We ran DFT (r2SCAN) on Ca4Cu3AuGa2 (space group No. 8) and found that its mean Cu–neighbor distance (10 nearest neighbors) is 2.896 Å and its mean Au–neighbor distance (10 nearest neighbors) is 2.935 Å.